| crystal | symmetry | system | method | remark | surface energy per unit area [J/m^2] |
|---|---|---|---|---|---|
| (010) Al$_3$P$_2$Sb surface | Imm2 | 12.1 Å film | optB86b-vdW | doubtful: it includes the strain energy of another functional's geometry | 1.08 |
| PbO2 | Pnma | (001) surface, 11.3 Å film | HSE06 | doubtful: it includes the strain energy of another functional's geometry | 1.12 |
| PdBiAs (palladium bismuth arsenide) | P2$_1$3 | (001) surface, 6.3 Å film | r2SCAN+SOC | doubtful: it includes the strain energy of another functional's geometry | 0.53 |
| RbCaCl$_3$ (rubidium calcium chloride) | R3c | (11$\bar{2}$0) surface, 15.1 Å film | BEEF-vdW | doubtful: it includes the strain energy of another functional's geometry | 0.32 |
| (100) Ag$_2$H$_2$F$_5$ surface | Immm | 3.5 Å film | LDA | doubtful: it includes the strain energy of another functional's geometry | 0.46 |
| Nb-Rh-Au compound NbRhAu | I4mm | (110) surface, 7.1 Å film | PBEsol | - | 1.76 |
| SrPdSi (strontium palladium silicide) | P2$_1$3 | (001) surface, 13.0 Å film | HSE06 | doubtful: it includes the strain energy of another functional's geometry | 1.10 |
| Nb-Co-Al compound NbCo$_3$Al$_2$ | P4/mmm | (101) surface, 10.6 Å film | r²SCAN | - | 2.93 |
| Y4Ir2Pd | R-3m | (10-11) surface, 8.2 Å film | r²SCAN | - | 1.41 |
| La$_2$WN$_4$ (lanthanum tungsten nitride) | Fddd | (001) surface, 9.8 Å film | HSE06 | - | 0.97 |
| In3GaAl2N6 | C2 | (100) surface, 14.9 Å film | PET-OMat-S+D3(BJ) (machine-learned potential) | - | 2.05 |
| (10$\bar{1}$1) μ-phase Ta$_7$Fe$_6$ surface | - | 12.5 Å film | r²SCAN | doubtful | 2.98 |
| Ti-Pt-Ga compound TiPtGa | P6$_3$/mmc | (11$\bar{2}$0) surface, 8.7 Å film | r²SCAN | - | 1.93 |
| BaCoO$_2$ (barium cobalt oxide) | P3$_1$21 | (10$\bar{1}$0) surface, 16.4 Å film | MACE-MPA-0 (machine-learned potential) | - | 0.80 |
| Ti$_2$TaNbC$_4$ (titanium tantalum niobium carbide) | P4mm | (110) surface, 8.8 Å film | r2SCAN+SOC | doubtful: it includes the strain energy of another functional's geometry | 1.62 |
| Cr-Cu-Al compound CrCuAl | P4/nmm | (110) surface, 8.3 Å film | HSE12s | doubtful: it includes the strain energy of another functional's geometry | 1.98 |